Simulation summary

* BeCu2BrCl3 in Cm, No. 8, biaxial ε∥ = -2.4%, (010) plane: HSE06 longest distance from Be to its first shell of neighbours 2.194 Å, strain normal to the (010) plane 2.302 %
* BaCaBeSb2 in Cmc21, No. 36, at a pressure of 1 GPa: r²SCAN longest distance from Be to its first shell of neighbours 2.682 Å, change in volume -2.349 %